Calculated properties

Formula, System, Functional, Remark, Segregation energy from its most stable site in bulk Cu (negative if bound) [eV]
"high-Σ asymmetric grain boundary in fcc Cu (Σ75, 52.2°, planes (3 -4 0)/(2 -11 10)) with interstitial N", "stability rank 3 (of 90 sites, from the most stable down) by ML interatomic potential, 1.04 solute atoms per nm² of area", PBEsol, not checked against measurements; may depend on the cell's size, -0.70